We ran RPBE on silver gallium telluride (R-3m) and found that its average DOS within approximately ±0.2 eV of the Fermi level is 0.501 states/eV per atom and its average Fermi velocity is 7.016 10⁵ m/s. We ran GGA-PBEsol on B2 NiMn (Pm-3m) and found that its average DOS within approximately ±0.2 eV of the Fermi level is 0.763 states/eV per atom, its average Fermi velocity is 3.301 10⁵ m/s, its spin polarization near the Fermi level is -66.13 % and its largest on-site spin moment is 3.339 μB. We ran LDA on CSi$_3$ (P3m1) and found that its average DOS within approximately ±0.2 eV of the Fermi level is 0.221 states/eV per atom and its average Fermi velocity is 5.201 10⁵ m/s. We ran RPBE on a sheet of HfSnSe2Te2 (+3% biaxial strain in its plane) and found that its average DOS within approximately ±0.2 eV of the Fermi level is 0.262 states/eV per atom. When Ni$_6$FeMn (Fm-3m) (-2.25% biaxial strain in the (001) plane) is calculated with GGA-PBEsol, the average DOS within approximately ±0.2 eV of the Fermi level is 0.812 states/eV per atom, the spin polarization near the Fermi level is -28.66 %, the largest on-site spin moment is 3.108 μB, the strain energy is 10.84 meV atom⁻¹ and the mean in-plane stress (negative in compression) is -7.280 GPa. We ran vdW-DF on Mo$_2$Nb$_2$CO$_3$ (P3m1) (on the lattice of Nb2Mo2CN3) and found that its average DOS within approximately ±0.2 eV of the Fermi level is 0.700 states/eV per atom. When HfVCN (P4/mmm) is calculated with GGA-PBE, the average DOS within approximately ±0.2 eV of the Fermi level is 0.659 states/eV per atom. When MAX-phase Ti$_2$CGa is calculated with SCAN, the average DOS within approximately ±0.2 eV of the Fermi level is 0.319 states/eV per atom. We ran MS2 on a two-dimensional crystal of Bi$_2$FeSe$_4$ (+1.5% biaxial strain in its plane) and found that its average DOS within approximately ±0.2 eV of the Fermi level is 0.414 states/eV per atom, its spin polarization near the Fermi level is -74.31 % and its largest on-site spin moment is 3.276 μB. When rock-salt ZnS (Fm-3m) is calculated with optB88-vdW (remark: doubtful), the average DOS within approximately ±0.2 eV of the Fermi level is 0.131 states/eV per atom. When epsilon-ZrH2 (I4/mmm) is calculated with GGA-PBE, the average DOS within approximately ±0.2 eV of the Fermi level is 0.213 states/eV per atom, the average Fermi velocity is 4.373 10⁵ m/s, the isotropic shear modulus μ (Hill approximation) is 29.74 GPa, the polycrystalline Young's modulus (Hill) is 83.01 GPa, the stiffness matrix element C11 is 221.7 GPa and the stiffness matrix element C12 is 94.22 GPa. When WMoP2Br2 (P-6m2) (on the lattice of WMoP2Cl2) is calculated with PBE+D3(BJ) (remark: doubtful: the average over energy may be far from the value at the Fermi level itself, and can even change the other way), the average DOS within approximately ±0.2 eV of the Fermi level is 0.757 states/eV per atom. When AuCd-type IrMo (+1% uniaxial strain along [010]) is calculated with r²SCAN, the average DOS within approximately ±0.2 eV of the Fermi level is 0.663 states/eV per atom, the average Fermi velocity is 5.840 10⁵ m/s, the strain energy is 2.562 meV atom⁻¹ and the uniaxial stress (tension positive) is 5.403 GPa. When a two-dimensional crystal of Ga$_2$Cu$_2$SSe$_3$ is calculated with GGA-PBEsol, the average DOS within approximately ±0.2 eV of the Fermi level is 0.085 states/eV per atom. We ran LDA on NbTaAg2 (Imm2) (at 3 GPa) and found that its average DOS within approximately ±0.2 eV of the Fermi level is 0.635 states/eV per atom and its average Fermi velocity is 4.253 10⁵ m/s. We ran r²SCAN on HgNi$_3$C (Pm-3m) and found that its average DOS within approximately ±0.2 eV of the Fermi level is 0.753 states/eV per atom. We ran r²SCAN on MoWN$_2$ (Pmma) (+3% uniaxial strain along [010]) and found that its average DOS within approximately ±0.2 eV of the Fermi level is 0.396 states/eV per atom, its strain energy is 13.47 meV atom⁻¹ and its uniaxial stress (tension positive) is 14.20 GPa. When GaAgLa$_2$ (P4/mmm) (at 6 GPa) is calculated with GGA-PBE (remark: doubtful: the average over energy may be far from the value at the Fermi level itself, and can even change the other way), the average DOS within approximately ±0.2 eV of the Fermi level is 0.850 states/eV per atom. We ran LDA on MoW$_2$GeSi$_5$ (Cm) (+1.5% biaxial strain in the (001) plane, other dimensions held) (remark: doubtful) and found that its average DOS within approximately ±0.2 eV of the Fermi level is 0.118 states/eV per atom. We ran GGA-PBE on In$_3$Ag$_3$Al$_2$ (P-6m2) (on the lattice of Mg2Ag3In3) and found that its average DOS within approximately ±0.2 eV of the Fermi level is 0.422 states/eV per atom. We ran GGA-PBE on a two-dimensional crystal of tantalum disulfide (+1.6% biaxial strain in its plane) and found that its average DOS within approximately ±0.2 eV of the Fermi level is 0.788 states/eV per atom, its strain energy is 7.777 meV atom⁻¹ and its average in-plane stress (tensile positive) is 2.368 N/m. We ran PW91 on AuMnC2O6 (R-3) (at 5 GPa) and found that its average DOS within approximately ±0.2 eV of the Fermi level is 0.345 states/eV per atom, its spin polarization near the Fermi level is 99.91 % and its largest on-site spin moment is 3.953 μB. We ran LAK on Hf4ZrN5 (R-3m) (at 6 GPa) and found that its average DOS within approximately ±0.2 eV of the Fermi level is 0.285 states/eV per atom. We ran GGA-PBEsol on Ti$_3$ZrSi$_2$Ge$_2$ (Pm) and found that its average DOS within approximately ±0.2 eV of the Fermi level is 0.370 states/eV per atom.